intermetallic Ta3Mo(101) (P4/nmm), 9.4-Å-thick slab by PBEsol -> γ_surf 3.13 J m⁻²
intermetallic Zn2CuAg (Imma) by optB88-vdW -> N(E) within ~0.4 eV of EF 0.263 states/eV per atom
magnesium mercury oxide (MgHgO2) (C2/c), (001) surface, 10.7-Å-thick slab by r2SCAN-L -> calculated smallest valence-to-conduction band gap at the same k-point 2.450 eV
intermetallic Sr2Mg5Ag5 (Pmmm) by WC -> N(E) within ~0.4 eV of EF 0.498 states/eV per atom
potassium lead tin selenide (K2PbSn2Se4) (C2/m), (010) surface, 8.3-Å-thick slab by HISS+SOC -> electron affinity 2.41 eV
L12 TaCo3 (Pm-3m), Al at the Co position, 1-in-24 replacement by PBEsol -> N(E) within ~0.4 eV of EF 0.994 states/eV per atom
yttrium iridium oxide (YIr2O6) (P-31m), (11-20) surface, 5.2-Å-thick slab by HSE12s (remark: not the ground state) -> largest atomic spin magnetic moment 0.678 μ_B
In5Ga3P3As5 (Pmm2), neutral As vacancy (site 4 of 4), relative to the pure elements, supercell of 32 atoms by r2SCAN+rVV10 -> defect formation enthalpy ΔHf 2.87 eV